Simulation summary

HSE06 hybrid DFT run on Mg2CdZnSe4 (Cm), +1.6% biaxial strain in the (001) plane, other dimensions held finished: computed band-gap energy = 2.50 eV
HSE06 hybrid DFT run on orthorhombic Sc2Ni2Si (Immm, No. 71) finished: density of states N(E) averaged over approximately EF ± 0.2 eV = 0.458 states/eV per atom
HSE06 hybrid DFT run on orthorhombic InGa2N3 (Imm2, No. 44), ε_biax = +2% in the (100) plane finished: computed band-gap energy = 1.60 eV
SevenNet-l3i5 (machine-learned potential) run on orthorhombic InAl4P3As2 (Imm2, No. 44), ε_biax = -3.6% in the (001) plane finished: softest optical mode frequency at q = 0 (negative if unstable) = 61.66 cm⁻¹
GFN1-xTB (tight binding) run on orthorhombic Ga4P2AsSb (Pmm2, No. 25) finished: Debye temperature derived from elastic moduli = 300.9 K
r2SCAN meta-GGA run on triclinic BeZnTeSe (P1, No. 1) finished: static dielectric constant κ = 9.3
MACE-MPA-0 (machine-learned potential) run on orthorhombic SnSi2 (Imma, No. 74), ε_biax = -0.75% in the (001) plane finished: cell volume per atom = 24.5 Å3/atom
DFT (PBEsol) run on tetragonal Hf4C3N (P4/mmm, No. 123) finished: elastic stiffness coefficient c33 = 550.3 GPa, elastic stiffness coefficient c44 = 187.8 GPa, Poisson's ratio (Voigt–Reuss–Hill average) = 0.191, isotropic aggregate VP = 6.319 km s⁻¹, vt (polycrystal) = 3.908 km s⁻¹, Debye temperature derived from elastic moduli = 559.9 K
HSE06 hybrid DFT run on tetragonal HfZrCo2As2 (P-4m2, No. 115), in the unit cell of HfZrIr2As2 finished: computed direct gap Eg,dir = 1.518 eV
HSE12s run on BaCaCu4In2 (Pmm2) finished: cell volume per atom = 22.5 Å3/atom
DD-PBE0 run on AlSiS (R-3m), +1.5% biaxial strain in the (0001) plane, other dimensions held finished: computed band-gap energy = 1.92 eV
DFT (PBEsol) run on InGaPSb (R3m), +1.2% uniaxial strain along [0001] finished: cell volume per atom = 27.2 Å3/atom